DFT results

[rev-vdW-DF2+U] CuSiO3 [Pmma], -1.5% uniaxial strain along [010] (remark: not the ground state): magnetization M = 0.20 Bohr magnetons per atom
[DFT-r2SCAN] PtAu2 intermetallic [#12]: theoretical density = 19.52 g/cm3, average nearest-neighbor distance ⟨d_NN⟩ = 2.847 Å, lattice parameter a = 9.072 Å, b lattice parameter = 4.034 Å, unit-cell edge length c = 5.780 Å, lattice angle β of the conventional cell = 108.7 degrees
[GFN1-xTB (tight binding)] C7Ge5Ti2 [#160], +2.4% biaxial strain in the (0001) plane: calculated lowest direct band-gap energy E_dir = 1.290 eV
[DFT-r2SCAN] HfNi5 intermetallic [#65], -1.5% biaxial strain in the (100) plane: V/N = 11.7 Å3/atom
[rVV10] thallium indium fluoride Tl3InF4 [#107]: formation enthalpy = -1.82 eV per atom
[DFT-PBEsol] CSi2Sn5 [#35]: formation enthalpy = 0.37 eV per atom
[DFT-PBEsol] calcium sulfide CaS3 [#41], -1.5% biaxial strain in the (001) plane: energy difference ΔE with respect to the unstrained lattice = 2.204 meV/atom, direction-averaged in-plane stress σ_ip (positive for tension) = -1.105 GPa
[DFT-PBEsol] BrCaI2K [#63]: bulk modulus = 18 GPa
[WC] magnesium mercury oxide Mg3HgO4 [#156] (remark: doubtful: the gap is so narrow that the bands may be inverted): electron effective mass m* = 0.20 m_0
[DFT-PBEsol] SrZrO2Se [P4mm]: c13 = 70.66 GPa, c33 = 93.60 GPa, c44 = 23.67 GPa, Poisson's ratio ν_H in the Hill approximation = 0.323, v_L (polycrystal) = 5.306 km/s, aggregate shear-wave velocity V_S = 2.715 km/s
[DFT-PBEsol] WRu3Si2 [P4/mmm]: bulk modulus = 301 GPa
[DFT-r2SCAN] strontium zinc oxide SrZnO2 [#62], at 12 GPa: lowest optical phonon frequency at Γ (imaginary shown as negative) = 52.30 cm^-1
[DFT-r2SCAN] GeHg2P4Sn [#82]: lowest optical phonon frequency at Γ (imaginary shown as negative) = 37.77 cm^-1
[PET-OMat-S (machine-learned potential)] AgCuPbSiTe4 [#82]: G_VRH = 4.79 GPa, VRH-averaged elastic modulus E = 13.78 GPa, c11 = 58.16 GPa, c12 = 42.33 GPa, c13 = 33.45 GPa, c33 = 32.42 GPa
[HISS] Ag2O7P2 [#12]: calculated E_gap = 0.58 eV
[DFT-r2SCAN] silver lead chloride Ag2PbCl4 [#12], on the lattice of Ag2PbBr4: calculated lowest direct band-gap energy E_dir = 3.120 eV
[r²SCAN+SOC] Hg4Cu intermetallic [#139]: average DOS within approximately ±0.2 eV of the Fermi level = 0.343 states/eV per atom
[vdW-DF3-opt2] IrPtNi2Si2 [P4mm]: V/N = 12.5 Å3/atom
[DFT-HSE06] strontium iridium boride SrIr3B2 [#191], on the lattice of BaIr3B2: calculated E_gap = 0.00 eV
[DFT (LDA)] scandium indium selenide ScIn3Se6 [#160]: V/N = 24.1 Å3/atom
[HISS+SOC] As4Ba2HfRh2Ti [#21]: calculated E_gap = 0.00 eV
[DFT-r2SCAN] MgMnPt2 [Pmmm]: magnetization M = 0.00 Bohr magnetons per atom
[DFT-HSE06] SrCaCd2Sn2 [P3m1] (remark: without LO-TO splitting): top zone-centre optical mode = 179 cm^-1
[DFT-HSE06] TaPd intermetallic [#129], +1.6% uniaxial strain along [100] (remark: without LO-TO splitting): top zone-centre optical mode = 202 cm^-1
[DFT (LDA)] K2SrSnTe4 [I-42m]: calculated lowest direct band-gap energy E_dir = 0.732 eV
[DFT-HSE06] GeSi4Sn3 [#8] (remark: doubtful: it includes the strain energy of another functional's geometry): formation enthalpy = 0.15 eV per atom
[DFT-r2SCAN] CSbZr6 [#148]: average DOS within approximately ±0.2 eV of the Fermi level = 0.519 states/eV per atom
[PBEsol+SOC] calcium chromium oxide Ca2CrO4 [#139]: magnetization M = 0.27 Bohr magnetons per atom
[DFT-r2SCAN] L12 Pd3Pt, -1% biaxial strain in the (001) plane: V/N = 14.9 Å3/atom
[DFT-r2SCAN] tantalum tungsten molybdenum nitride Ta2W2MoN5 [#156], +0.8% uniaxial strain along [0001]: V/N = 10.4 Å3/atom
[OFR2] strontium aluminum oxide SrAlO3 [#221], +4.5% shear strain between [110] and [001]: average DOS within approximately ±0.2 eV of the Fermi level = 0.718 states/eV per atom, energy difference ΔE with respect to the unstrained lattice = 5.084 meV/atom, stress in shear = 3.479 GPa
[SevenNet-l3i5 (machine-learned potential)] Hf2Mn3Fe intermetallic [#166], +2% uniaxial strain along [0001]: lowest optical phonon frequency at Γ (imaginary shown as negative) = 98.57 cm^-1